Y7O6F9 in C2 by r²SCAN → electrons per atom (filled shells, Y 4d) 1.1, band centre from the valence band top (filled shells, Y 4d) -3.01 eV, electrons per atom (filled shells, O 2p) 4.9, band centre from the valence band top (filled shells, O 2p) -1.52 eV, electrons per atom (filled shells, F 2p) 5.6, band centre from the valence band top (filled shells, F 2p) -4.22 eV
Cu3Ag4 in I4mm by r²SCAN → electrons per atom (filled shells, Cu 3d) 9.8, band centre from the Fermi level (filled shells, Cu 3d) -2.67 eV, electrons per atom (filled shells, Ag 4d) 9.9, band centre from the Fermi level (filled shells, Ag 4d) -5.00 eV
Rb2LiGeI5 in Cmc21 by r2SCAN+rVV10 → electrons per atom (filled shells, Rb 4p) 6.0, band centre from the valence band top (filled shells, Rb 4p) -9.98 eV, electrons per atom (filled shells, Ge 4s) 2.0, band centre from the valence band top (filled shells, Ge 4s) -6.34 eV, electrons per atom (filled shells, Ge 4p) 1.8, electrons per atom (filled shells, I 5p) 5.5
TlNpS2F in P21/m by r2SCAN+rVV10 → electrons per atom (filled shells, Tl 6s) 1.9, band centre from the valence band top (filled shells, Tl 6s) -3.66 eV, electrons per atom (filled shells, Tl 6p) 0.7, band centre from the valence band top (filled shells, Tl 6p) -3.56 eV, electrons per atom (filled shells, Np 6d) 1.9, band centre from the valence band top (filled shells, Np 6d) -3.53 eV
(HCl)(HI) in Cm by r2SCAN+rVV10 → electrons per atom (filled shells, H 1s) 0.5, band centre from the valence band top (filled shells, H 1s) -5.04 eV, electrons per atom (filled shells, I 5p) 5.1, band centre from the valence band top (filled shells, I 5p) -1.55 eV, electrons per atom (filled shells, Cl 3p) 5.3, band centre from the valence band top (filled shells, Cl 3p) -3.03 eV
CaAtBr in C2/m by r2SCAN+rVV10 → electrons per atom (filled shells, At 6p) 5.6, band centre from the valence band top (filled shells, At 6p) -0.96 eV, electrons per atom (filled shells, Br 4p) 5.7, band centre from the valence band top (filled shells, Br 4p) -2.32 eV
SrLa2Te4 in Imma by r2SCAN+rVV10 → electrons per atom (filled shells, La 5d) 1.8, electrons per atom (filled shells, La 4f) 0.2, band centre from the valence band top (filled shells, La 4f) -0.89 eV, electrons per atom (filled shells, Te 5s) 1.8, band centre from the valence band top (filled shells, Te 5s) -9.86 eV, electrons per atom (filled shells, Te 5p) 4.8
BaBe2(BO3)F3 in P63 by r²SCAN → electrons per atom (filled shells, Ba 5p) 5.9, band centre from the valence band top (filled shells, Ba 5p) -8.78 eV, electrons per atom (filled shells, B 2p) 1.1, band centre from the valence band top (filled shells, B 2p) -4.02 eV, electrons per atom (filled shells, O 2p) 5.0, band centre from the valence band top (filled shells, O 2p) -2.63 eV
Ag4MnCl6F in F-43m by r2SCAN+U+rVV10 → electrons per atom (filled shells, Ag 4d) 9.8, band centre from the Fermi level (filled shells, Ag 4d) -2.02 eV, electrons per atom (filled shells, Mn 3d) 5.1, band centre from the Fermi level (filled shells, Mn 3d) -3.75 eV, electrons per atom (filled shells, Cl 3p) 5.6, band centre from the Fermi level (filled shells, Cl 3p) -2.91 eV
Sr2NiAs2 in C2/m by r²SCAN → electrons per atom (filled shells, Ni 3d) 9.0, band centre from the Fermi level (filled shells, Ni 3d) -1.50 eV, electrons per atom (filled shells, As 4s) 1.7, band centre from the Fermi level (filled shells, As 4s) -10.48 eV, electrons per atom (filled shells, As 4p) 4.4, band centre from the Fermi level (filled shells, As 4p) -2.46 eV
YSc2PtAu2In3 in Amm2 by r²SCAN → electrons per atom (filled shells, Au 5d) 9.5, band centre from the Fermi level (filled shells, Au 5d) -5.19 eV, electrons per atom (filled shells, In 5s) 1.2, band centre from the Fermi level (filled shells, In 5s) -6.05 eV, electrons per atom (filled shells, In 5p) 2.5, band centre from the Fermi level (filled shells, In 5p) -2.83 eV
Zr2MnAu in P4/mmm by r²SCAN → electrons per atom (filled shells, Zr 4d) 3.2, band centre from the Fermi level (filled shells, Zr 4d) -1.94 eV, electrons per atom (filled shells, Mn 3d) 5.6, band centre from the Fermi level (filled shells, Mn 3d) -2.76 eV, electrons per atom (filled shells, Au 5d) 9.6, band centre from the Fermi level (filled shells, Au 5d) -5.26 eV
Ti2Pd3Cu2 in C2/m by r²SCAN → electrons per atom (filled shells, Ti 3d) 2.8, band centre from the Fermi level (filled shells, Ti 3d) -2.35 eV, electrons per atom (filled shells, Pd 4d) 9.3, band centre from the Fermi level (filled shells, Pd 4d) -3.67 eV, electrons per atom (filled shells, Cu 3d) 9.7, band centre from the Fermi level (filled shells, Cu 3d) -3.24 eV
Ti2BiN in P63/mmc by r²SCAN → electrons per atom (filled shells, N 2p) 4.2, band centre from the Fermi level (filled shells, N 2p) -5.40 eV
C4H14MnN8O6 in P-1 by r2SCAN+rVV10 → electrons per atom (filled shells, N 2p) 3.3, band centre from the valence band top (filled shells, N 2p) -5.41 eV, electrons per atom (filled shells, H 1s) 0.4, band centre from the valence band top (filled shells, H 1s) -8.62 eV
CsTiBr3 in C2/m by r2SCAN+U+rVV10 → electrons per atom (filled shells, Cs 5p) 6.0, band centre from the valence band top (filled shells, Cs 5p) -8.84 eV, electrons per atom (filled shells, Ti 3d) 2.7, band centre from the valence band top (filled shells, Ti 3d) -1.40 eV, electrons per atom (filled shells, Br 4p) 5.6, band centre from the valence band top (filled shells, Br 4p) -3.66 eV